DFT results

Compound; Symmetry; System; Method; Result
Pu; Fddd; (110) surface, 10.3 Å film; v2-sregTM; vacuum work function 3.54 eV
SnTiBa2O6; Pmm2, No. 25; substitutional P impurity at the O site (P_O) (site 1 of 5), 1 of 24 replaced; DFT (r2SCAN); "total spin magnetic moment of the cell 1 μB; highest spin magnetic moment among all atomic sites 0.453 μB"
NbC; P63/mmc, No. 194; substitutional Ta impurity at the Nb site (Ta_Nb) (site 1 of 2), 1 of 24 replaced; r2SCAN+SOC; electronic density of states near the Fermi level (within about 0.4 eV) 0.370 states/eV per atom
CdSbI; P21/m, No. 11; free-standing 2D crystal, 2 layers thick; HISS+SOC; electron affinity 4.72 eV